First-principles data

## MgCaS₂ (space group #123)
DFT (PBEsol) results
Debye temperature (elastic): 503.0 K

## Mg₂SrSi₂O₇ (space group #44)
DFT (PBEsol) results
Debye temperature (elastic): 632.3 K

## AgPd₂V (space group #123)
HSE06 hybrid DFT results
Debye temperature (elastic): 304.2 K

## magnesium gallate (space group #63)
DFT (PBEsol) results
Debye temperature (elastic): 620.5 K

## Bi₄CaSr₃K₂Rb₂ (space group #42)
DFT (PBEsol) results
Debye temperature (elastic): 117.6 K

## BiCd₂SbO₆ (space group #148)
DFT (PBEsol) results
Debye temperature (elastic): 389.3 K

## Pb₂CaSrO₆ (space group #26)
HSE06 hybrid DFT results
Debye temperature (elastic): 387.1 K

## MgSc2Zr (space group P4/mmm)
HSE06 hybrid DFT results
Debye temperature (elastic): 374.1 K